[DFT-PBEsol] CmPt2 in Fd-3m: softest optical mode frequency at q = 0 (negative if unstable) = 46.30 cm^-1
[DFT-PBEsol] Sn2BAs in Cmcm: softest optical mode frequency at q = 0 (negative if unstable) = 24.83 cm^-1
[DFT-PBEsol] FeCo2Rh in C2/m: softest optical mode frequency at q = 0 (negative if unstable) = 123.5 cm^-1
[PET-OMat-S (machine-learned potential)] Nb5CoSi2 in P-4m2: softest optical mode frequency at q = 0 (negative if unstable) = 93.64 cm^-1